Calculated properties

Within HSE06, CsRbAg6Te4 in C2/m (+1.6% uniaxial strain along [001]) is found to have a computed min. direct gap of 2.956 eV, a strain energy per atom of 0.335 meV/atom and a σ (uniaxial, tension positive) of 0.170 GPa.

Within HSE12, Hf2PtSe3Te3 in Cm (+1.6% [100] uniaxial strain) is found to have a computed min. direct gap of 1.088 eV.